{"compound": "intermetallic Ba₆SrIr", "space_group": "C2/c", "method": "r²SCAN", "V/N [Å³ per atom]": 57.9}
{"compound": "intermetallic CuZn₂Ga", "space_group": "Pmmn", "method": "r²SCAN", "400–700 nm absorption cross section per volume of a sphere in water in the small-particle limit [μm²/μm³]": 6.5, "700–1350 nm absorption cross section per volume of a sphere in water in the small-particle limit [μm²/μm³]": 2.9}
{"compound": "intermetallic YRh₃Al₂", "space_group": "P6/mmm", "method": "r²SCAN", "V/N [Å³ per atom]": 16.7}
{"compound": "magnesium tin oxide (Mg₂Sn₃O₈)", "space_group": "C2/m", "method": "r²SCAN", "distance to the convex hull [meV/atom]": 90, "cohesive energy (E_coh) [eV per atom]": 4.89, "crystallographic density D_x [g cm⁻³]": 5.47, "ΔE_f with SOC [eV per atom]": -2.119}
{"compound": "intermetallic Zr₂Mo₃Mn", "space_group": "R3̄m", "method": "r²SCAN", "shear modulus [GPa]": 65.3, "Young's modulus [GPa]": 173, "Poisson's ratio ν": 0.33, "crystallographic density D_x [g cm⁻³]": 8.20, "bulk modulus −V(∂P/∂V) [GPa]": 166, "elastic anisotropy index Aᵁ": 0.15}
{"compound": "C₄H₆MnO₅", "space_group": "Pna2₁", "method": "r2SCAN+U+rVV10", "theoretical smallest valence-to-conduction band separation at the same k-point [eV]": 3.71}
{"compound": "copper cadmium iodide (Cu₂CdI₄)", "space_group": "P4̄2m", "method": "r2SCAN+rVV10", "average partial charge on copper by Bader partitioning [e]": 0.38, "average partial charge on cadmium by Bader partitioning [e]": 0.80, "average partial charge on iodine by Bader partitioning [e]": -0.39}
{"compound": "Ba2RhCu", "space_group": "P63/mmc", "method": "r2SCAN+rVV10", "Ba-5d N(E_F) per eV per Ba atom": 0.24, "Rh-4d N(E_F) per eV per Rh atom": 0.30, "Cu-3d N(E_F) per eV per Cu atom": 0.13}